Calculated properties

hexagonal aluminum nitride (space group P63mc), Ca substituting for Al at the I1 intrinsic stacking fault on (0001), charge -1 / PBEsol on r2SCAN geometries (remark: not checked against measurements) / segregation energy (on the site nearest the fault plane, negative if bound, from the side of the polar fault on which the guest's energy is lower) 0.145 eV / segregation energy (on the lowest site near the fault, negative if bound, from the side of the polar fault on which the guest's energy is lower) 0.013 eV
cubic germanium (space group Fd-3m), oxygen at a substitutional germanium site at the extrinsic stacking fault on the (111) plane, charge 0 / HSE06 on r2SCAN geometries (VASP) (remark: not checked against measurements) / segregation energy (on the site nearest the fault plane, negative if bound) -0.063 eV / segregation energy (on the lowest site near the fault, negative if bound) -0.080 eV